- CRu$_3$Ta(100) slab in Pm$\bar{3}$m: r2SCAN+rVV10 E$_{surf}$ 2.2 J/m²
- I$_2$Pt in Cmce, temperature: 300: Boltzmann equation in r2SCAN+rVV10 average phonon linewidth-to-frequency ratio at room temperature from the Boltzmann transport equation with r2SCAN 2.01 %, relative coherence contribution to the lattice thermal conductivity at room temperature (BTE, r2SCAN) 8.78 %